r²SCAN gives ZrNbCN in #62 a magnetic moment of 0.0 Bohr magnetons per atom.